compound, case, theory, remark, Ir 4f7/2 core-level binding energy relative to EF (calibrated against one experimental peak) [eV], Ir 4f7/2 relative binding energy (substrate line set to zero) [eV]
pristine Ir(111), "surface Ir atom (bonded to 9 Ir, and to C and Ru of the adsorbate; 0.2 Å above the adsorbate-free surface's top heavy atom) beside intact adsorbed RuCp2, coverage 0.98 × 10¹⁴ cm⁻²", PBEsol ΔSCF on r²SCAN+rVV10 geometries, "its lab check passed, but had no case like this; partly dissociated, with a bond stretched by over 18%; at best metastable, as a reacted form is lower", 60.44, -0.37